[r2SCAN meta-GGA] Co2Si3 in P-3m1, (0001) surface, 18.5 Å film: E_surf = 1.58 J/m²
[BEEF-vdW] Hf5In3 in P4/mmm, (110) surface, 10.9 Å film (remark: doubtful: it includes the strain energy of another functional's geometry): E_surf = 1.55 J/m²
[HSE06 hybrid DFT] monoclinic CuSnBiSe3(001) surface in P21/m, No. 11, 8.8 Å film: E_surf = 0.14 J/m²
[rev-vdW-DF2] orthorhombic SrGaBi(010) surface in Pnma, No. 62, 9.7 Å film (remark: doubtful: it includes the strain energy of another functional's geometry): E_surf = 0.67 J/m²
[DFT (PBEsol)] orthorhombic ScNiP(100) surface in Pnma, No. 62, 12.5 Å film: E_surf = 2.34 J/m²
[PET-MAD-S 1.6 (machine-learned potential)] orthorhombic Ba2CdP2(110) surface in Cmc21, No. 36, 12.9 Å film: E_surf = 0.85 J/m²
[r2SCAN meta-GGA] orthorhombic W3CrB4(100) surface in Imm2, No. 44, 7.7 Å film: E_surf = 3.85 J/m²
[rMS-RPBEl] monoclinic Ba3Pd3Cu(001) surface in C2/m, No. 12, 14.9 Å film (remark: doubtful: it includes the strain energy of another functional's geometry): E_surf = 0.48 J/m²
[r2SCAN meta-GGA] hexagonal MnNi5(10-10) surface in P-62m, No. 189, 14.8 Å film: E_surf = 2.49 J/m²
[MACE-MPA-0 (machine-learned potential)] CaLa4Zn5 in P4/mmm, (110) surface, 10.4 Å film: E_surf = 0.69 J/m²
[r2SCAN meta-GGA] rhombohedral Sc2Te3(11-20) surface in R-3, No. 148, 7.0 Å film: E_surf = 0.53 J/m²
[DFT-LDA] tetragonal Fe2Al(001) surface in I41/amd, No. 141, 22.3 Å film (remark: doubtful: it includes the strain energy of another functional's geometry): E_surf = 2.13 J/m²
[DFT (PBEsol)] Ta2WMo8 in C2/m, (001) surface, 13.6 Å film: E_surf = 3.63 J/m²
[r2SCAN+SOC] Sc5SnTe5 in C2/m, (100) surface, 12.2 Å film (remark: doubtful: it includes the strain energy of another functional's geometry): E_surf = 1.01 J/m²
[r2SCAN meta-GGA] rhombohedral Sc4Ir2Rh(0001) surface in R-3m, No. 166, 21.9 Å film: E_surf = 1.16 J/m²
[EAM (force field)] PtNiAl2 in Fm-3m, (110) surface, 8.4 Å film: E_surf = 1.11 J/m²
[WC] tetragonal FeAl3(001) surface in P42/mnm, No. 136, 12.6 Å film (remark: doubtful: it includes the strain energy of another functional's geometry): E_surf = 2.30 J/m²
[DFT-LDA] GaAl2PSb2 in Imm2, (100) surface, 4.2 Å film (remark: doubtful: it includes the strain energy of another functional's geometry): E_surf = 0.61 J/m²
[HSE12s] tetragonal HgSb2(110) surface in I41/amd, No. 141, 6.2 Å film (remark: doubtful: it includes the strain energy of another functional's geometry): E_surf = 0.51 J/m²
[HISS] orthorhombic NbWMo4(100) surface in Cmm2, No. 35, 6.3 Å film (remark: doubtful: it includes the strain energy of another functional's geometry): E_surf = 3.86 J/m²
[r2SCAN meta-GGA] CsScCdBr6 in P312, (11-20) surface, 3.5 Å film (remark: doubtful: it includes the strain energy of another functional's geometry): E_surf = 0.13 J/m²
[DFT (PBEsol)] trigonal Ga4NP2As(11-20) surface in P3m1, No. 156, 5.6 Å film (remark: doubtful: the reference from which the result counts may be unsound): E_surf = 0.59 J/m²
[PET-OMat-S (machine-learned potential)] cubic ScNiSn(110) surface in F-43m, No. 216, 10.8 Å film: E_surf = 1.15 J/m²
[DFT-LDA] tetragonal Ta5W(110) surface in P4/mmm, No. 123, 9.2 Å film (remark: doubtful: it includes the strain energy of another functional's geometry): E_surf = 2.98 J/m²
[r2SCAN+SOC] BaSrMgPd in R3m, (11-20) surface, 6.9 Å film: E_surf = 0.52 J/m²
[vdW-DF2] MgCdZn2Te4 in P3m1, (11-20) surface, 6.6 Å film (remark: doubtful: it includes the strain energy of another functional's geometry): E_surf = 0.26 J/m²
[DFT-LDA] pyrite-type PbO2 in Pa-3, (001) surface, 8.1 Å film (remark: doubtful: it includes the strain energy of another functional's geometry): E_surf = 1.41 J/m²
[DFT-LDA] SrIn5 in P6/mmm, (10-10) surface, 4.5 Å film (remark: doubtful: it includes the strain energy of another functional's geometry): E_surf = 0.76 J/m²
[r2SCAN meta-GGA] tetragonal TiAu2Al(110) surface in P4/mmm, No. 123, 4.3 Å film: E_surf = 1.16 J/m²
[r2SCAN meta-GGA] CrPdAs in Pnma, (001) surface, 7.5 Å film (remark: doubtful: it includes the strain energy of another functional's geometry): E_surf = 1.21 J/m²
[HSE06 hybrid DFT] hexagonal KPbP(11-20) surface in P63mc, No. 186, 8.3 Å film: E_surf = 0.44 J/m²
[HSE06 hybrid DFT] orthorhombic AuAg4In(100) surface in Cmmm, No. 65, 4.1 Å film (remark: doubtful: it includes the strain energy of another functional's geometry): E_surf = 0.86 J/m²